Compound & Symmetry & System & Method & Remark & Result \\
\hline
CeNi2GaAs & I4mm & - & DFT-PBEsol & - & lowest zone-center optical phonon frequency (negative if imaginary) 41.14 cm-1 \\
monoclinic Ga₆TeSe₃S₂ & Cm & 2D sheet, N = 2 layers & PBE+D3(BJ) & - & mean distance to the closest neighbouring atom 2.440 Å; vertical height h between the lowest and highest atoms 12.92 Å; average interlayer distance d 7.972 Å \\
half-Heusler SnCuMg & - & (110)-oriented surface, 6.5 Å thick & DFT (LDA) & doubtful: it includes the strain energy of another functional's geometry & surface energy 1.07 J/m² \\
alpha-cesium hydrogen fluoride & - & Ba replacing Cs (BaCs), substitution level 1/8 & PET-OMAD-S (machine-learned potential) & - & substitution energy E_sub -1.88 eV \\